Computed values

Ba3RuO5 [P4/mmm] by r2SCAN meta-GGA → formation energy per atom -2.12 eV per atom
F₆MgYb₂ [Cmce] by r2SCAN meta-GGA → formation energy per atom -3.90 eV per atom
C₄Cr₈GaGe₃ [Pmm2] by r2SCAN meta-GGA → formation energy per atom -0.06 eV per atom
AlFe₂Sn [P4/mmm] by r2SCAN meta-GGA → formation energy per atom 0.13 eV per atom